Q: What does r²SCAN linear response, Monte Carlo give for Heusler Co2FeGe in Fm-3m (transition: Curie)?
A: The Curie temperature from linear-response exchange parameters is 1519 K.
As measured, it has a Curie temperature of 1000 K.

Q: What does HSEsol give for Sr2NF in Fd-3m?
A: The magnetization M is 0.00 Bohr magnetons per atom.

Q: What does r²SCAN+U give for CdFeMo2O8 in P2?
A: The ΔEf is -1.83 eV/atom.

Task: estimate the r2SCAN meta-GGA result for Tl3MnFeS4 in C2.
Answer: ΔEf -0.65 eV/atom

Q: What does DFT (PBE) give for CeYCSe in R3m?
A: The bulk modulus B is 91 GPa.

Task: estimate the r²SCAN+rVV10 result for Tl2GeTe5 in I4/mcm.
Answer: average volume per atom 32.5 Å3/atom

Task: estimate the r²SCAN0 result for RbAlF4 in P4/mbm.
Answer: theoretical band gap 10.96 eV

Task: estimate the r2SCAN meta-GGA result for Cs2AgAu in Cmcm.
Answer: volumetric mass density 6.38 g/cc, energy above the lowest-energy combination of other phases 29 meV atom⁻¹, cohesion energy 2.07 eV/atom and density of states at the Fermi energy 0.22 per eV per atom

Task: estimate the r²SCAN+rVV10 result for LiH5TeO6 in P21.
Answer: average volume per atom 8.2 Å3/atom

Q: What does DFT (PBEsol) give for AgZnVO4 in Pc?
A: The magnetization M is 0.00 Bohr magnetons per atom.

Task: estimate the r2SCAN meta-GGA result for ScRhAl in Pnma.
Answer: average volume per atom 16.9 Å3/atom

Task: estimate the DD-r²SCANH with spin-orbit coupling result for CsGeCl3 in Cmc21.
Answer: minimum direct energy gap less the fundamental gap with the dielectric-dependent hybrid DD-r²SCANH 0.07 eV

Q: What does r²SCAN+rVV10 give for NaZr2S4 in R-3m?
A: The magnetization M is 0.00 Bohr magnetons per atom.

Q: What does r2SCAN meta-GGA give for CeInGaH in P3m1?
A: The volumetric mass density is 6.83 g/cc, the energy above the lowest-energy combination of other phases is 83 meV atom⁻¹, the cohesion energy is 3.40 eV/atom and the density of states at the Fermi energy is 0.05 per eV per atom.

Q: What does r²SCAN+U give for MnF3 in I4/m?
A: The largest atomic magnetic moment is 3.33 μB, the magnetic polarization J is 0.85 T and the FM stabilisation energy against the most favourable competing order is 15 meV per magnetic atom.
As measured, MnF3 (monoclinic, C2/c) has an ordered moment of 4 μB (for Mn, 4.2 K).

Task: estimate the r²SCAN+rVV10 result for Te3S9 in R3.
Answer: magnetization M 0.00 Bohr magnetons per atom